First-principles data

* Y2Mn4SnSi3 in Amm2: r²SCAN frequency of the lowest Γ-point optical mode (negative values denote imaginary frequencies) 106.5 cm^-1
* Ta2Se3 in P21/m: r2SCAN-L volume 21 Å^3/atom
* CaZn3O4 in Amm2: PBEsol+D3(BJ) enthalpy of formation -1.8 eV per atom
* HgMg3S3Se in R3m: r2SCAN+D3(BJ) electron effective mass m* 0.22 m0
* Si5Se7 in C2/m: HSE06 (remark: doubtful: it relaxed to a cell whose proportions differ from the given one's by over 8%) enthalpy of formation -0.1 eV per atom
* rubidium potassium oxide (Rb3KO2) in P-4m2: r²SCAN electron effective mass m* 0.37 m0
* CaB2GeO6 in R-3: G0W0+BSE binding energy E_b of the lowest-energy direct exciton 0.952 eV, lowest bright exciton energy 7.034 eV, index of refraction n at a wavelength of 589 nm accounting for electron-hole attraction 1.775
* Na2AsPS4 in P1, [001] axis strained uniaxially by +1%: PBEsol (remark: without LO-TO splitting) maximum zone-center phonon frequency (no LO-TO splitting) 501 cm^-1
* HfCuNiAl in P63mc: PBEsol resistivity ρ at 300 K 33 μΩ·cm
* ScRhGa5 intermetallic in P4/mmm: LDA density of states within about 0.2 eV of the Fermi energy 0.313 states/eV per atom
* Na2MoO2S2 in C2/c: SevenNet-l3i5 (machine-learned potential) modulus of rigidity (Hill average) 8.75 GPa, Hill-averaged Young's modulus 22.91 GPa, Poisson's ratio (Voigt–Reuss–Hill average) 0.310, v_L (polycrystal) 3.565 km s⁻¹, isotropic aggregate V_S 1.871 km s⁻¹, θ_D from the mean sound velocity 220.4 K
* NaCuMgSnSe4 in I-4: HSE06 electron effective mass m* 0.18 m0
* Hg4SiGe3 in R3m: HSE06 enthalpy of formation 0.3 eV per atom
* Cd6ZnSe7 in R3m: HSE06 ρ_calc 5.448 g/cc, avg. NN distance r_NN 2.617 Å, lattice constant a 4.296 Å, cell parameter along the c axis 73.94 Å, average distance from the Se site to its 4 nearest neighbors 2.635 Å
* delafossite ScCuO2 in R-3m: PBEsol enthalpy of formation -2.4 eV per atom
* Al3NPAs in Imm2: PBEsol (remark: doubtful) directional harmonic mean hole mass ⟨1/m_h*⟩⁻¹ 0.315 m0
* V3S2 in I4/mmm, at 6 GPa: HSE06+D3(BJ) density of states within about 0.2 eV of the Fermi energy 0.332 states/eV per atom
* FeRhCu4 intermetallic in Amm2: HISS calculated band gap 0.0 eV
* barium sodium gold fluoride (BaNaAuF6) in C2: r²SCAN ρ_calc 5.081 g/cc, avg. NN distance r_NN 2.088 Å, lattice constant a 7.669 Å, b-axis length 5.953 Å, cell parameter along the c axis 7.753 Å, conventional unit cell angle β 119.5 °
* strontium lanthanum copper phosphide (SrLaCu2P2) in P-3m1: PBEsol C33 132.7 GPa, C44 52.35 GPa, orientationally averaged unscreened plasma frequency 2.499 eV, unscreened plasma energy in the basal plane 3.011 eV, ħω_p,c 0.781 eV, ρ × λ (directional average) 27.75 10⁻¹⁶ Ω m²
* TiPt2S3Se3 in P3m1, -4.5% biaxial strain parallel to (0001), zero out-of-plane strain: TM density of states within about 0.2 eV of the Fermi energy 0.135 states/eV per atom
* Sn3Ge2CPb2 in R3m: HSE06 (remark: doubtful: the cell and its end members may not have kept one structure) enthalpy of mixing ΔH_mix from the R3m end members Sn3Ge3Pb2 and Sn3C3Pb2 156.3 meV per atom
* TiMo3S6Te2 in P3m1, using the ZrMo3S6Te2 cell parameters: r2SCAN+D3(BJ) (remark: without LO-TO splitting) maximum zone-center phonon frequency (no LO-TO splitting) 435 cm^-1
* zirconium ruthenium silicide (ZrRuSi) in Pnma: PBEsol+DMFT calculated band gap 0.0 eV [experiment: ZrRuSi (Fe2P type, P-62m): band gap 0 eV (a metal, no gap)]
* Al3B4N7 in R3m, 10 GPa: r²SCAN calculated band gap 3.6 eV
* Pt3Pd3Ge2Si in Amm2: HSE06 (remark: doubtful: it includes the strain energy of another functional's geometry) enthalpy of formation -0.7 eV per atom
* Ge2Si in Imma: HSE06 calculated minimum direct band gap 1.544 eV
* calcium praseodymium sulfide (CaPr2S3) in P-3m1: HSE03 calculated band gap 0.0 eV
* cadmium mercury zinc telluride (Cd2Hg2Zn3Te7) in R3m: HSE06 calculated band gap 1.0 eV
* Cs4AuHCl2 in P2/m: r2SCAN0 calculated band gap 4.1 eV
* strontium indium tin oxide (SrIn2SnO6) in R-3: PBEsol (remark: doubtful) directional harmonic mean hole mass ⟨1/m_h*⟩⁻¹ 2.248 m0
* ZrNbN2 in Pmma: PBEsol resistivity ρ at 300 K 26 μΩ·cm